Calculated properties

formula & functional & result \\
\hline
N$_{2}$ adsorbed on Al-terminated D023-ZrAl$_{3}$(110) & rev-vdW-DF2 & minimum adsorbate–surface N–Al distance 1.97 Å; minimum adsorbate–surface N–Zr distance 2.25 Å; d(N–N) in the adsorbate 1.44 Å \\
N adatom on Al-terminated NiAl(100) & rev-vdW-DF2 & minimum adsorbate–surface N–Al distance 2.01 Å; minimum adsorbate–surface N–Ni distance 2.19 Å \\